First-principles data

Compound  System  Theory  Remark  Shortest adsorbate–surface Zr–F distance [Å]  Shortest adsorbate–surface N–Ga distance [Å]  Largest Δd(Zr-N) on adsorption [Å]  Largest Δd(C-N) on adsorption [Å]  Largest Δd(C-H) on adsorption [Å]
Zr(NMe2)4 adsorbed on fluorinated β-Ga2O3(010), with 2.9 terminal F and 8.7 bridging F per nm²  molecularly adsorbed at 0.73 per nm²  r2SCAN+rVV10  the surface is metastable, as it has a lower form; a bond of the surface opens  2.16  2.00  0.227  0.041  -0.014